DFT results

SCAN0 run on In2BiP (space group P-4m2) (remark: doubtful: it includes the strain energy of another functional's geometry) finished: formation energy referenced to the F-43m phases of InP and InBi = 93.57 meV/atom
LDA run on In4BiP3 (space group P-43m) finished: formation energy referenced to the F-43m phases of InP and InBi = 66.02 meV/atom